Simulation summary

LAK on r²SCAN geometries run on rutile GeO2 (P42/mnm) with Mo on 6.25% of the Ge sites (2.2×10²¹ cm⁻³), periodic array of neutral dopants, at the undoped r2SCAN lattice, no spin-orbit coupling (remark: not checked against measurements) finished: Mo-projected weight of the conduction-band edge = 0.9 %, CBM exchange splitting ΔEex (minority − majority) = 0.022 eV
DFT (r2SCAN) run on MgZnO₂:Mo (Pmc2₁, No. 26) with Mo substituting for 3.12% of the Mg (6.6×10²⁰ cm⁻³), ordered alloy, periodic array of neutral dopants, at the undoped r2SCAN lattice, site symmetry 1, no spin-orbit coupling (remark: not checked against measurements; another form is close in energy, and other methods may prefer it) finished: Mo-projected weight of the conduction-band edge = 18 %, CBM exchange splitting ΔEex (minority − majority) = 0.131 eV
TASK on r²SCAN geometries run on ZnO (P63mc) with Mo on 1.39% of the Zn sites (5.9×10²⁰ cm⁻³), periodic array of neutral dopants, at the undoped r2SCAN lattice, site symmetry 3m, no spin-orbit coupling (remark: not checked against measurements) finished: Mo-projected weight of the conduction-band edge = 0.8 %, CBM exchange splitting ΔEex (minority − majority) = 0.032 eV